{"formula": "MgSi₂B₁₂", "sg": "Pnma", "case": "arsenic incorporated on the silicon sublattice (As(Si)), site 4c at 0.42 0.25 0.1, in the growth that favours it most", "xc": "r2SCAN with HSE06 band edges", "formation energy in the +1 charge state with the Fermi level at the valence band maximum [eV]": -0.71, "formation energy in the 0 charge state with the Fermi level at the valence band maximum [eV]": 1.84}
{"formula": "In₂GeS₄", "sg": "Pnma", "case": "sulfur vacancy defect (Vac(S)), site 4c at 0.38 0.25 0.47, in the growth that favours it most", "xc": "r2SCAN with HSE06 band edges", "remark": "further charges may be stable", "formation energy in the +2 charge state with the Fermi level at the valence band maximum [eV]": 0.14, "formation energy in the 0 charge state with the Fermi level at the valence band maximum [eV]": 1.81}